Simulation summary

Sb2ScTi2Zr (space group I4mm) by r²SCAN => Fermi-level density of states 0.45 per eV per atom
Au2In3 (space group P6_3/mmc) by r²SCAN => average Bader charge of Au -0.94 e, average Bader charge of In 0.63 e